[DFT-r2SCAN] Al2 Ca1 Gd2 Li4 N6 (C2/m): volume = 11.7 Å³/atom
[DFT-r2SCAN] Cu6IrO8 (P-1), (011) surface, slab: large: adsorption energy of H2O by r2SCAN = -1.20 eV, adsorption energy of NH3 by r2SCAN = -1.58 eV, adsorption energy of H2O less that of NH3 by r2SCAN = 0.39 eV
[BEEF-vdW, on RPBE's structures] (0 1 0) Ga1 Ge1 Pt2 surface (P2_1/c): adsorption energy of O by BEEF-vdW = 0.68 eV, adsorption energy of CO by BEEF-vdW = -0.59 eV, adsorption energy of O less that of CO by BEEF-vdW = 1.27 eV
[DFT-r2SCAN] Co2IrPd7 (P4/mmm): magnetic moment = 0.77 μB/atom
[DFT-HSE06] Ga3 Li3 Se4 Si1 Te4 (P2): calculated least direct gap = 2.74 eV, calculated band gap with spin-orbit coupling = 2.52 eV
[DFT-r2SCAN] Nb2WB2 (P4/mbm): magnetic moment = 0.00 μB/atom
[RPBE] Hf9Ta7N24 (R-3), (0001) surface: adsorption energy of whole O2 in RPBE = -0.57 eV
[DFT-r2SCAN] Pd19 Tl5 (P4/mmm): calculated band gap = 0.00 eV